formula & space group & functional & remark & ΔH$_f$ [eV per atom] & experiment \\
\hline
MgSc$_2$Cu & P4/mmm, #123 & MACE-MPA-0 (machine-learned potential) & - & -0.14 & - \\
Ga$_2$Y$_3$N$_5$ & R3m, #160 & r2SCAN+D3(BJ)-ATM & doubtful: it includes the strain energy of another functional's geometry & -1.10 & - \\
CdRbSbBr2Cl4 & C2 & PET-OMat-S+D3(BJ) (machine-learned potential) & - & -1.38 & - \\
CdHg$_3$SeTe$_3$ & R3m, #160 & r2SCAN+SOC & doubtful: it includes the strain energy of another functional's geometry & -0.32 & - \\
RbKNaSb & F-43m & r2SCAN & - & -0.54 & - \\
Zr$_3$Ge$_3$Ta$_2$C$_2$ & Fmmm, #69 & HSE06 & - & 0.40 & - \\
GeHf$_2$SiSb$_2$ & P$\bar{4}$m2, #115 & optB86b-vdW & - & -0.51 & - \\
CsKRbIrH$_6$ & F$\bar{4}$3m, #216 & RPA@r2SCAN & - & -0.37 & - \\
CdHg$_2$Cu$_2$Te$_5$ & R3m, #160 & PET-OMAD-S (machine-learned potential) & - & -0.06 & - \\
zinc blende cadmium oxide & - & LDA & doubtful: it includes the strain energy of another functional's geometry & -1.14 & CdO (monteponite, Fm-3m): formation enthalpy -258.35 kJ/mol, or -1.3388 eV/atom \\
bismuth antimonate & Cmc2$_1$, #36 & r2SCAN & - & -1.46 & - \\
Ta$_2$CrMn & P4/mmm, #123 & HSE06 & - & 0.41 & - \\
LiCuGa2Se2S2 & C2 & SevenNet-0 (machine-learned potential) & - & -0.75 & - \\
BaWO4 & P21/m & r2SCAN & - & -2.80 & BaWO4 (I41/a): formation enthalpy -402 kcal/mol (298 K) \\
CdHg$_2$Zn$_2$S$_5$ & I$\bar{4}$m2, #119 & PBEsol & - & -0.52 & - \\
TaIrGe & P$\bar{6}$m2, #187 & vdW-DF-cx & - & -0.52 & - \\
TaNb3Co4Si4 & P-43m & PBEsol & - & -0.70 & - \\
RbLiZnF6 & P312 & HSE06 & - & -1.86 & - \\
TiAlAg$_2$ & Cmcm, #63 & LAK & doubtful: it includes the strain energy of another functional's geometry & 0.11 & - \\
Sr$_2$HfAlO$_6$ & Fm$\bar{3}$m, #225 & r2SCAN & - & -3.32 & - \\
ZrNbCB & P4/mmm & HSE06 & doubtful: it includes the strain energy of another functional's geometry & -0.68 & - \\
SiC$_2$As$_4$ & Pn$\bar{3}$m, #224 & PBEsol & - & 1.77 & - \\
Pb$_2$PtS$_6$ & C2/m, #12 & rVV10 & - & -0.27 & - \\
MgLaAg2Cu2 & P-3m1 & PBEsol & - & -0.13 & - \\
Ac$_2$NTeI & C2/m, #12 & PBEsol & - & -1.57 & - \\
V$_2$NiSi & P4/mmm, #123 & r2SCAN & - & -0.45 & - \\
RuPdNi2 & P4/mmm & PET-OMat-S (machine-learned potential) & - & 0.20 & - \\
GaAl$_3$As$_2$P$_2$ & P3m1, #156 & HSE06 & - & -0.62 & - \\
CuAgCd$_2$Ga$_2$Se$_6$ & P1, #1 & PET-MAD-S 1.6 (machine-learned potential) & - & -0.60 & - \\
MgZnSn$_2$Se$_3$Te & Cm, #8 & r2SCAN & - & -0.62 & - \\
AcZn$_2$VN$_4$ & I$\bar{4}$2m, #121 & mBEEF & doubtful: it includes the strain energy of another functional's geometry & -0.73 & - \\
AuBa2N & R3m, No. 160 & r2SCAN & - & -0.71 & - \\